{"compound": "CaNaCl3", "space_group": "R-3", "system": "(10-17) face", "method": "r2SCAN", "remark": "perhaps lowered by a distortion", "surface energy γ [J m⁻²]": 0.22}
{"compound": "Cu2KS3", "space_group": "Cmcm", "system": "(131) face", "method": "r2SCAN", "vacuum work function [eV]": 4.68}
{"compound": "V7Ta3Si6", "space_group": "P-62m", "method": "the RPA on formation and cohesion (on r2SCAN's orbitals)", "formation energy E_f at the RPA level [eV atom⁻¹]": -0.54}
{"compound": "La2Sr2O5", "space_group": "Cmce", "method": "r2SCAN", "theoretical density [g cm⁻³]": 6.17, "ΔE vs. competing phases [meV atom⁻¹]": 60, "energy of cohesion [eV atom⁻¹]": 6.16}
{"compound": "MgZnTi2O6", "space_group": "R3", "method": "HSE06", "Heyd–Scuseria–Ernzerhof (HSE06) bulk modulus B [GPa]": 185.6, "modulus of rigidity from HSE06 [GPa]": 80, "elastic modulus E at the HSE06 level [GPa]": 210}
{"compound": "AgTi2", "space_group": "I4/mmm", "method": "r2SCAN", "bulk modulus K [GPa]": 121}
{"compound": "Fe2Sr3O5", "space_group": "Immm", "method": "HSE06", "elastic modulus E at the HSE06 level [GPa]": 151, "modulus of rigidity from HSE06 [GPa]": 60, "bulk modulus B [GPa]": 107.4}
{"compound": "HfTiN2", "space_group": "R-3m", "system": "(10-14) surface", "method": "r2SCAN", "vacuum work function [eV]": 2.35}
{"compound": "elpasolite YNaRb2F6", "space_group": "Fm-3m", "method": "G0W0 from r2SCAN, before the exciton", "one-shot GW bandgap before subtracting the exciton binding energy [eV]": 11.16}
{"compound": "La3Ni2In3", "space_group": "C2/m", "method": "r2SCAN", "atomic volume [Å³/atom]": 25.0}
{"compound": "Bi2Se3O10", "space_group": "C2/c", "system": "(110) face", "method": "r2SCAN", "surface energy γ [J m⁻²]": 0.30}
{"compound": "LiFe6Ge4", "space_group": "R-3m", "system": "(01-12) surface", "method": "r2SCAN", "surface energy γ [J m⁻²]": 1.34}